First-principles data

[r²SCAN+rVV10 shifted to the HSE06 gap] PuAc2Rb3Se6 (C2/m, monoclinic): refractive index at 589 nm (perpendicular to the ab plane) = 2.04, refractive index at 589 nm (along b) = 2.16, refractive index at 589 nm (along a) = 2.16
[r²SCAN shifted to the HSE06 gap] Pd4SrP6 (C2/c, monoclinic): refractive index at 589 nm (at 41° from c) = 4.32, refractive index at 589 nm (at 41° from a) = 4.65, refractive index at 589 nm (along b) = 5.06